Crystal	System	Method	Remark	Charge state stable throughout the bandgap of 4H-SiC [e]
C dangling bond (backed by three Si, a C adatom over a second-layer C) with added H near the interface of nitrided SiO2 on the polar faces of 4H-SiC	0.4 Å into the amorphous SiO2 from interface 1, the Si face, (0001), of 4H-SiC against nitrided SiO2	r²SCAN	one site in one model; shallow levels aren't counted; a lower structure may be missing	0.00